| Formula | Functional | Remark | Result |
|---|---|---|---|
| C2H5* + O* → CH3CH* + OH* on Ru(10-15) | harmonic transition-state theory on optB88-vdW//rev-vdW-DF2 | the same calculation in rev-vdW-DF2 missed its lab check on barriers | log10 of the forward rate constant in s⁻¹ at 200 °C, per site at unit coverages -3.0; log10 of the forward rate constant in s⁻¹ at 300 °C, per site at unit coverages -0.2; log10 of the forward rate constant in s⁻¹ at 400 °C, per site at unit coverages 1.8; log10 of the reverse rate coefficient in s⁻¹ per surface site at 300 °C, for unit coverages of the reacting species 0.1 |
| the reaction H2* → 2 H* on Mo(321) | harmonic transition-state theory on rev-vdW-DF2 | this method missed its lab check on barriers; it probably has a faster way to split | log10 of the forward rate coefficient in s⁻¹ at 200 °C 13.0; log10 of the forward rate coefficient in s⁻¹ at 300 °C 13.1; log10 of the forward rate coefficient in s⁻¹ at 400 °C 13.1; log10 of the reverse rate coefficient in s⁻¹ per surface site at 300 °C, for unit coverages of the reacting species 3.8; log10 of the fraction of gas-phase collisions with the surface that lead to reaction at 300 °C 0.0 |